r2SCAN meta-GGA predicts that tetragonal chromium manganese gallium carbide (CrMn$_{2}$GaC) (space group P4/mmm, tetragonal) has a V$_{zz}$(C) of -1.20 ×10²¹ V/m² and a quadrupole asymmetry parameter for carbon of 0.66.
r2SCAN+rVV10 gives monoclinic cesium potassium promethium chloride (Cs$_{2}$KPmCl$_{6}$) (space group P2$_{1}$/c, monoclinic) (remark: 4f levels left out) a ΔE$_{hull}$ of 10 meV per atom and a mass density of 3.16 g/cc.
r2SCAN with spin–orbit coupling gives Fr3Br2Cl (space group P-3m1) an energy separation of the spin-split valence bands of 0.00 meV, a coefficient α of the SOC-induced valence-band spin splitting of 0.00 eV Å, a spin splitting Δ$_{CB}$ of 0.00 meV and a spin-splitting parameter α of the conduction band of 0.00 eV Å.
r2SCAN meta-GGA predicts that SrRuRhSb2 (space group I-4m2) has an average net Bader charge per Sr atom of 1.42 e, an average net Bader charge per Ru atom of -0.47 e, an average net Bader charge per Rh atom of -0.63 e and an average net Bader charge per Sb atom of -0.16 e.